Calculated properties

At the HSE06 level, Sn substituting for Ge in Ca3PdGa3Ge2 (P31m) (1 in 6) shows a substitution energy of 0.3 eV.

At the MACE-MPA-0 (machine-learned potential) level, the Ga$_\text{Si}$ defect (site 3 of 5) in Ge1 Si5 Sn6 (#6) (1 in 10) shows a substitution energy of -0.1 eV.

According to HSE06, the Li$_\text{Co}$ defect in Co1 Si1 Ti1 (#189) (1 in 9) has a substitution energy of 0.8 eV.

At the HSE06 level, the Co$_\text{Pt}$ defect in Ba1 Pt1 Sr1 (#216) (1 in 8) (remark: doubtful: it includes the strain energy of another functional's geometry) shows a substitution energy of 4.4 eV.